DFT results

We ran WC on Cu6AlGe (space group P4/mmm) (remark: doubtful: it includes the strain energy of another functional's geometry) and found that its energy of mixing from Cu3Ge and Cu3Al in the Pm-3m structure is 4.216 meV/atom.